niobium(IV) oxide in Pa-3, #205 / MACE-MPA-0 (machine-learned potential) / highest zone-center phonon frequency of the computed cell 425.3 cm-1
Mn3MoRu2 in P4/mmm / DFT (r2SCAN) (remark: doubtful; without LO-TO splitting) / top zone-centre optical mode 265 cm-1
OsIr7 in Fm-3m, #225 / DFT-PBEsol / density of states within about 0.2 eV of the Fermi energy 0.854 states/eV per atom
Rb2Na2HgAs2 in R-3m, #166 / DFT-PBEsol / calculated bandgap 0.59 eV
Ta2NbMo3 in P4/mmm / HSEsol / volume per atom 16.2 Å3/atom
cadmium(II) telluride, -1% biaxial strain in the (111) plane / WC / calculated smallest direct gap 0.644 eV [experimental value: unstrained CdTe (zincblende, F-43m): band gap = 1.43 eV (298 K)]
InAlB2P4 in Pmm2, #25, at 2.5 GPa / PET-OMat-S (machine-learned potential) / volume per atom 16.6 Å3/atom
In2Ga3Ge in Pm, #6 / HISS / volume per atom 21.2 Å3/atom
Ag2CdSnSe2Te2 in Fmm2, #42 / r2SCAN+rVV10 / volume per atom 30.3 Å3/atom
Mn3Pt in Pm-3m / hybrid DFT (HSE06) / net magnetic moment μ 3.32 Bohr magnetons per atom
NiPd5 in P-62m / DFT-PBEsol (remark: doubtful: two programs disagree under PBEsol) / density of states within about 0.2 eV of the Fermi energy 1.839 states/eV per atom / maximum local spin moment 0.975 Bohr magnetons
NaLiCdO2 in P3m1, -1.5% biaxial strain in the (11-20) plane / r2SCAN+D4 / lowest zone-centre optic mode frequency (negative when imaginary) 122.6 cm-1 / average ε_∞ 3.860 / orientationally averaged refractive index in the long-wavelength limit 1.965